Computed values

Calculations on neutral S on the Pt site (S_Pt) in PtS4Ti (space group #164) (36 atoms/cell) with EV93 yield a calculated gap between filled and empty levels of 0.000 eV.

Calculations on Ca replacing Ta (Ca_Ta) in AsTa (space group #109) (substitution level 1/18) with r2SCAN yield a calculated gap between filled and empty levels of 0.000 eV.

With DD-RSH-CAM, we obtain for Li substituting for Ge in β-Ge3N4 (space group P63/m) (1 in 18) a calculated gap between filled and empty levels of 2.265 eV, a net spin moment of the cell of 3 μB and a largest spin moment on one atom of 0.678 μB.

With HSE06, we obtain for a neutral As monovacancy (V_As) in AsBiCs2Sr2 (space group #99) (24 atoms/cell) a calculated gap between filled and empty levels of 0.221 eV, a net spin moment of the cell of 1 μB and a largest spin moment on one atom of 0.051 μB.

With HSE06, we obtain for perovskite O3ScV a calculated gap between filled and empty levels of 2.439 eV and a largest spin moment on one atom of 1.615 μB.

With r2SCAN, we obtain for B15Mg4Ni (space group #8) (two solute atoms near each other) a calculated gap between filled and empty levels of 0.000 eV.

With HSE06, we obtain for neutral Al on the Sb site (Al_Sb) (next to 4 Ga) in AlAs2Ga3Sb2 (space group #6) (32 atoms/cell) a calculated gap between filled and empty levels of 0.000 eV.

With HSE06+D3(BJ), we obtain for a neutral Pt vacancy (next to 1 S and 5 Se) in SnPt3S3Se5 (space group Pm) (24-atom cell) a calculated gap between filled and empty levels of 0.096 eV.

Calculations on a neutral Ta vacancy in a sheet of Ta3CSe3 (28-atom cell) with HSE06 yield a calculated gap between filled and empty levels of 0.000 eV.

With LDA, we obtain for As6Ga5In2Sb (space group #44) a calculated gap between filled and empty levels of 0.023 eV.

Calculations on Si replacing Ga (Si_Ga) (site 2 of 3) in AlGa3In4Sb8 (space group #8) (substitution level 1/6) with r2SCAN yield a calculated gap between filled and empty levels of 0.000 eV.

Calculations on a neutral N monovacancy (V_N) (next to 1 Al and 3 Sc) in Al3Ga3N8Sc2 (space group #6) (32 atoms/cell) with HSE06 yield a calculated gap between filled and empty levels of 1.006 eV, a net spin moment of the cell of 1 μB and a largest spin moment on one atom of 0.175 μB.

Calculations on Na replacing Al (Na_Al) in Al2CTa3 (space group #213) (substitution level 1/8) with HSE06 yield a calculated gap between filled and empty levels of 0.000 eV.

With PBEsol, we obtain for Au replacing Cd (Au_Cd) in CdKNaS4Sn (space group #82) (substitution level 1/4) a calculated gap between filled and empty levels of 0.221 eV.

Calculations on Mo replacing Sb (Mo_Sb) (site 4 of 4) in Sb4Te3 (space group #12) (substitution level 1/24) with LDA yield a calculated gap between filled and empty levels of 0.000 eV.

Calculations on Ba2IrO6Zn (space group #225) with HSE06 (remark: not the ground state) yield a calculated gap between filled and empty levels of 1.552 eV and a largest spin moment on one atom of 1.401 μB.